| Crystal | Space group | Case | Theory | Remark | Result |
|---|---|---|---|---|---|
| CH2NC(CH3)NCH* → CHNC(CH3)NCH* + H* on Al/Co-terminated CoAl(110) | - | - | harmonic transition-state theory on RPBE//rev-vdW-DF2 | - | log10(kf/s⁻¹) at 200 °C 10.6; log10(kf/s⁻¹) at 300 °C 11.1; log10(kf/s⁻¹) at 400 °C 11.4; log10 kb (s⁻¹ per site, unit coverages) at 300 °C 7.2 |
| AlHCl2 adsorbed on the Al/Sc-terminated Al3Sc(111) surface | - | - | RPBE//rev-vdW-DF2 | the same calculation in rev-vdW-DF2 missed its lab check on binding energies | harmonic ΔG_ads at 200 °C, 10 Pa 0.23 eV; harmonic ΔG_ads at 300 °C, 10 Pa 0.48 eV; harmonic ΔG_ads at 400 °C, 10 Pa 0.72 eV |
| a 4-atom Al cluster on α-cristobalite SiO2(101) with 4.9 F per nm² | - | - | r²SCAN+rVV10 | this method missed its lab check; reactions weren't searched for, so a lower one may exist | energy of the surface-bond-breaking configuration relative to the lowest-energy intact configuration -1.29 eV |
| bare TiN(100) | - | reaction [C5H4N]* + Ru(PhEt)(Et-chd) → [C5H4N]Ru(PhEt)* + Et-chd (Ru(PhEt)(Et-chd) = (1-ethyl-1,4-cyclohexadiene)(ethylbenzene)ruthenium) at a full inhibitor layer of pyridine (bound by pyridine → C5H4N* + ½ H2; 4.5 per nm²), less one molecule per cell,, 1.78 nm² cell | r²SCAN+rVV10 | not checked against measurements; from a constrained structure, not a true saddle | transition-state energy relative to the separated reactants 4.64 eV |
| α-PbO2 phase of TiO2 with 1 V substituting for Ti and 1 N for O per 8-formula-unit cell | - | relaxed to zero stress, lowest-energy configuration sampled, SG P1 | r²SCAN+rVV10 | not checked against measurements; the α-PbO2-type cell's phonons weren't tested | ⟨Ti–X⟩ bond length 1.941 angstrom; ECoN(Ti) 5.5; ⟨V–X⟩ bond length 1.823 angstrom; ECoN(V) 4.4 |
| a-InGaZnO (In:Ga:Zn = 1:1:2) | - | O atom (bonded to 1 Ga and 3 Zn at 1.89 to 2.19 Å), undefected host, quenched structure no. 2 | HSE06 on r²SCAN geometries | such values missed their lab check; a learned potential made the glass | C_Q (e²qQ/h) of ¹⁷O 2.59 MHz |
| 2H-MoS2 | P63/mmc, #194 | Al incorporated on the Mo sublattice | r²SCAN+rVV10 with HSE06 band edges | the carriers may be the host's own; this method missed its lab check on levels | no-phonon line energy for electron trapping by the defect in charge state 0 1.05 eV; reorganization energy for electron capture by the q = 0 defect 0.04 eV; emission linewidth at 300 K for electron capture by the 0 charge state 0.10 eV |
| pristine rhodium (111) substrate | - | surface Rh atom (bonded to 9 Rh, and to Cl of the adsorbate; level with the adsorbate-free surface's top heavy atom; one of 3 alike) beside reacted SiMe3Cl (split into C2H6Si (on Rh), CH3 (on Rh) and Cl (on Rh)), coverage 1.01 × 10¹⁴ cm⁻² | RPBE ΔSCF on r²SCAN+rVV10 geometries | its lab check passed, but had no case like this; other products may be lower | Rh 3d5/2 binding energy (referenced to the Fermi level, calibrated to one measured line) 306.85 eV; Rh 3d5/2 core-level shift with respect to the substrate line -0.37 eV |
| unsupported 6-cation-layer slab model of the rutile (P42/mnm) TiO2 (100) surface | - | (2×2) surface cell, 2 extra O in peroxide form per face per 54 Å² | r²SCAN+rVV10 | not checked against measurements | surface energy σ (mean of both faces, relative to the crystal and free O2 at 0 K) 1.4 J/m²; reaction energy per O added to the bare film as a peroxide from O2 (negative if favourable) 0.328 eV; magnitude of the vacuum-level step across the film 0.02 eV; change in ionization potential relative to the bare film (from the bulk VBM, averaged over both surfaces) 0.06 eV |
| O vacancy holding one H in amorphous In-Si oxide (In:Si = 5:1) | - | two H–In bonds (1.91 Å, 2.01 Å), first O neighbour of H at 2.58 Å, defect in the 0 charge state | r2SCAN | a learned potential made the glass | Bader charge of H -0.44 e |
| gaseous AlH2 | - | name: aluminium dihydride | ωB97X-D3(BJ) | - | distance from central Al to ligand H 1.599 angstrom; H–Al–H angle 118 ° |
| intermediate of the gas-phase reaction Hf(CH3O)3Cp + cyclo[OSiH2OSiH2] → Hf(OSiH2OSiH2OCH3)(CH3O)2Cp | - | singlet, with both the old and the new bonds; second reactant: a molecular model of a siloxane ring of two Si; surface modeled: silica | r²SCAN-D4//ωB97X-D3(BJ) | not checked against measurements | enthalpy relative to the separated reactants at 298 K -107.2 kJ/mol |
| Au | - | substitutional W atom | r2SCAN | - | solute local moment 1.7 μ_B; change in total magnetic moment due to the defect 2.6 μ_B |
| asymmetric 48.2° grain boundary (5 -7 1)/(-1 -1 1) (Σ15) in fcc Cu | - | - | r²SCAN + Landauer transport | this method missed its lab check | resistance-area product 0.229 fΩ m²; mean electron reflection probability for incidence from the (5 -7 1) grain 22.2 %; mean electron reflection probability for incidence from the (-1 -1 1) grain 19.2 %; Landauer conductance divided by cross-sectional area 0.9029 ×10¹⁵ S/m² |
| AlN(10-10) fully covered with Al–NH2 and N–H groups (one adsorbate per top-layer Al or N) | - | gain peak (mostly the antisymmetric N-C stretch of CH3 bonded to N) in the infrared difference spectrum (after less before, reacting groups only, field normal to the surface, 20 cm-1 line width) of the step N-H* + Hf(NMe2)4 → N-Hf(NMe2)3* + HNMe2, in-plane cell area of 0.9 nm² | r²SCAN+rVV10 | not checked against measurements; noisy force constants; the product may have lower forms | IR intensity gain per cell, expressed as a single line of equal peak height 18 km/mol |
| gas-phase reaction SnMe3(NMe2) → SnHMe3 + MeN=CH2 | - | - | transition-state theory on CCSD(T)//PBE0-D3(BJ) | not checked against measurements | log10 of the high-pressure-limit unimolecular rate constant k∞ in s⁻¹ at 200 °C -15.6; log10 of the high-pressure-limit unimolecular rate constant k∞ in s⁻¹ at 300 °C -10.5; log10 of the high-pressure-limit unimolecular rate constant k∞ in s⁻¹ at 400 °C -6.9 |
| aqueous [Ag(C3H4N2)(OH)] complex | - | linear, singlet, ligand bound by 1 ring N, protonated at ring N; ligand, in any protonation state: imidazole | ωB97M-V/SMD//B3LYP-D4 with 12 explicit outer waters | - | summed IAO partial charge of the outer waters -0.13 e |
| a-InGaZnO (In:Ga:Zn = 2:2:1) | - | hydroxyl's H at interstitial H (charge +1) | HSE06 on r²SCAN geometries | such values missed their lab check, which had only other elements; a learned potential made the glass; some sites include a lasting rearrangement of the glass | arithmetic mean of the ²H C_Q magnitudes at 32 sites 0.233 MHz; minimum magnitude of the ²H quadrupolar coupling constant C_Q over 32 sites 0.124 MHz; largest absolute ²H quadrupole coupling constant C_Q among 32 sites 0.300 MHz; 1σ width of the distribution of ²H quadrupolar coupling (C_Q) magnitudes over 32 sites 0.043 MHz; size of the quadrupole coupling C_Q of ²H (mean over the 3 sites where its O is bonded to 2 Ga) 0.207 MHz; unsigned quadrupolar coupling C_Q of the ²H nucleus, average of the 3 sites where its oxygen atom has bonds to 1 Ga and 1 Zn 0.260 MHz |
| wurtzite GaN | P63mc | interstitial H, charge +1, C3v symmetry, local vibrational mode: the 2nd highest of 2, mostly of atoms other than the defect's H, 2-fold degenerate, in a phonon gap | HSE06 at r²SCAN's lattice | its lab check passed, but had no case like this | wave number within the harmonic approximation 500 cm-1 |
| a 5-layer stack of BN in Ab Ca Ac Cb Bc stacking | - | sites lettered from the bottom, anions in capitals | rev-vdW-DF2 | not checked against measurements | change in average atomic-site electrostatic potential from layer 1 to layer 2 (numbered from the bottom up) -105.0 mV; change in average atomic-site electrostatic potential from layer 2 to layer 3 (numbered from the bottom up) 1.4 mV; change in average atomic-site electrostatic potential from layer 3 to layer 4 (numbered from the bottom up) 135.0 mV; change in average atomic-site electrostatic potential from layer 4 to layer 5 (numbered from the bottom up) -24.3 mV |
| gaseous Ni(PF3) | - | name: (trifluorophosphine)nickel | PBE0-D3(BJ)//ωB97X-D3(BJ) | not checked against measurements | electron affinity (vertical) 0.71 eV; adiabatic electron affinity EA_ad 0.83 eV; anion vertical electron detachment energy (VEDE) 0.95 eV |
| a Si dangling bond (backed by two Si and one O) near the interface of HfO2/SiO2 on Si(001) | - | 0.6 Å into the Si from interface 1, the upper (001) face of Si against SiO2, total charge 0, reaction: Si-H + HCl → Si-Cl + H2 | r2SCAN | one path at one site in one model; not checked against measurements | forward activation energy 2.61 eV |
| Al(N(CH3)2)F(ad) dissociation to Al(N(CH3)2)(ad) + F(ad) over IrAl(110) (Al/Ir termination) | - | - | harmonic transition-state theory on RPBE//rev-vdW-DF2 | - | log10(kf/s⁻¹) at 200 °C 3.5; log10(kf/s⁻¹) at 300 °C 5.3; log10(kf/s⁻¹) at 400 °C 6.6; log10 kb (s⁻¹ per site, unit coverages) at 300 °C 11.1 |
| gas-phase reaction SiCp(OMe)3 → SiCp(OMe)2 + OMe | - | - | ωB97M-V//PBE0-D3(BJ) | not checked against measurements | bond dissociation enthalpy (BDE) at 298 K 509.7 kJ/mol; Gibbs free energy change of the reaction at 298 K and 1 bar 456 kJ/mol; Gibbs free energy change of the reaction at 500 K and 1 bar 417 kJ/mol; Gibbs free energy change of the reaction at 700 K and 1 bar 379 kJ/mol |
| amorphous In-Ga oxide (In:Ga = 1:2) | - | In atom (bonded to 6 O; 2.96 Å from the defect) at interstitial H (charge -1; as H on metal; nearest metals Ga at 1.5 Å, In at 3.0 Å, In at 3.0 Å, Ga at 3.1 Å and Ga at 3.2 Å) | r2SCAN | such values missed their lab check, which had only other elements; a learned potential made the glass; usually not the lowest form at this charge | ¹¹⁵In NQCC (C_Q) 203 MHz; asymmetry parameter η of the electric field gradient tensor 0.74 |
| clean Si(001)-2×1 whose outermost atomic layer is Ge | - | reaction Pb (adatom) + Ge (top layer) → Pb (top layer) + Ge (adatom) (an adatom's exchange into the top layer), A = 2.36 nm² per surface cell | rev-vdW-DF2//r²SCAN+rVV10 | not checked against measurements; a spin crossing wasn't calculated; a structure isn't fully relaxed; its electronic state is in doubt | E_act 1.16 eV; reverse barrier 0.47 eV |
| a-InZnO (In:Zn = 1:5) | - | Zn atom (bonded to 4 O; 3.07 Å from the defect) at an O vacancy holding one H (charge +1; as H on metal; the missing O was bonded to 1 In and 3 Zn; nearest metals Zn at 1.9 Å, Zn at 2.0 Å, In at 2.4 Å, Zn at 2.8 Å and Zn at 3.1 Å) | r2SCAN | not checked against measurements; a learned potential made the glass; without the cell's charged background, about 0.2 eV higher per unit of positive charge; with the core hole its sign may differ | Zn 1s BE shift (initial state only) vs. mean Zn BE of the defect-free film 0.15 eV; defect-induced initial-state shift in the Zn 1s binding energy of the same atom 0.00 eV |
| gas-phase dissociative ionization e⁻ + MeN=CH2 → H2CN + CH3⁺ + 2 e⁻ | - | parent molecule: N-methylmethanimine | CCSD(T)//ωB97X-D3(BJ) | - | thermochemical threshold at 0 K 12.85 eV |
| gas-phase dissociation Mo(OMe)3 → Mo(OMe)2 + OCH3 | - | - | ωB97M-V//ωB97X-D3(BJ) | not checked against measurements; a ground state's spin is unsure | D_0 3.83 eV |
| calcium–copper neutral-atom pair in isolation | - | lowest electronic state found, head-on collision, vs. center-of-mass energy | scalar-relativistic PBE0 | not checked against measurements | closest-approach distance at 1 eV 1.886 angstrom; closest-approach distance at 3 eV 1.711 angstrom; closest-approach distance at 10 eV 1.444 angstrom; closest-approach distance at 30 eV 1.196 angstrom; closest-approach distance at 100 eV 0.930 angstrom; closest-approach distance at 300 eV 0.707 angstrom |
| In2O3 (Ia-3) at a substitutional W doping level of 1.9×10²¹/cm³ (6.25% of In positions) | - | periodic array of neutral dopants, site beside 6 O, at the undoped r2SCAN lattice, site symmetry 2 | r2SCAN | not checked against measurements; another form is close in energy, and other methods may prefer it | mean nearest-neighbour distance of tungsten 2.063 angstrom; shortest distance from W to an atom in its first coordination shell 2.012 angstrom; longest bond length around W 2.158 angstrom; W off-centering distance 0.03 angstrom; spin magnetic moment per dopant atom 1.97 μ_B; mean undoped-host bond length at the substitution site 2.189 angstrom |
| amorphous Si3N4 with surface densities of 4.3 NH2 and 4.3 NH per nm² | - | reaction N-H* + HfCpCl3 → N-Hf(C5H5)Cl2* + HCl (HfCpCl3 = trichloro(cyclopentadienyl)hafnium) at a full inhibitor layer of acetic acid (bound by AcOH + NH2* → C2H3O2* + NH3; 4.3 per nm²), less one molecule per cell,, A = 1.16 nm² per cell | optB88-vdW//r²SCAN+rVV10 | not checked against measurements; its edge-sharing tetrahedra may be unusually reactive; one patch of a glass that a learned potential made; the slab has a lower form | transition-state energy relative to the separated reactants 0.10 eV; transition-state energy relative to the adsorbed state 1.60 eV; change in transition-state energy due to the inhibitor (inhibited − uninhibited, most favorable site on each) 0.76 eV; ΔEr for forming the adsorbed products from the non-interacting reactants 0.08 eV; reaction energy from the separated reactants to the separated products -0.17 eV |